Within BEEF-vdW on rescaled rev-vdW-DF2 geometries, Si in place of one Mo atom 1.2 Å below the Si-terminated hexagonal MoSi2(10-11) surface (Si relaxes off the site) (remark: the same calculation in rev-vdW-DF2 missed its lab check on pure metals) is found to have an E$_f$(Si_Mo) with respect to solid Si and Mo of 2.37 eV and a seg. energy (ref. like site at depth 4.6 Å, negative favors this site) of -1.88 eV. Within LC-ωPBE-D3(BJ)/SMD//B3LYP-D4, Zr–N bond breaking by HF$_2$⁻(aq) in the Zr(OH)$_3$-NH$_2$ cluster model of an oxidized Zr nitride surface (3 further explicit waters, etchant at 1 mol/L, a path on which the metal first binds the new group) (remark: this method missed its lab check; the metal has fewer neighbors than in many solids, so may react far more easily than its film; the metal may hold too few waters; ωB97M-V's barriers on metals are below measured ones) is found to have a ΔG‡(25 °C, largest rise from reactants or any earlier minimum) of 46.8 kJ/mol and a log10 of the per-bond transition state theory rate in s⁻¹ at 25 °C in 1 M etchant of 4.6. self-trapped holes (a peroxide at charge +2) in amorphous InGaZnO4 of low density (5.53 g/cm³) (on atoms within a few Å of an O site at the top of the valence band, originally bonded to Ga at 2.00 Å, Zn at 2.06 Å, In at 2.08 Å, In at 2.16 Å) was studied in HISS (remark: a learned potential made the glass; not checked against measurements, and a related check on crystals missed; one site in one model; includes a lasting rearrangement of the glass), where its transition level ε(2+/0) measured down from the CBM equals 2.43 eV and its transition level ε(2+/0) measured from the VBM equals 1.02 eV. The reaction O-Zr(NMe2)3* + H2O → O-Zr(NMe2)2(OH)* + HNMe2 (co-reactant's ligand exchange; following O-H* + Zr(NMe2)4 → O-Zr(NMe2)3* + HNMe2; the grafted Zr is bonded to one O and one OH of the surface) on hydroxylated α-cristobalite SiO$_2$(101) with 4.9 single silanols per nm² (1.63 nm² cell) was studied in r2SCAN+rVV10 (remark: the starting surface has a lower form), where its ZPE correction to the adsorption energy of the unreacted adsorbed state equals 0.13 eV.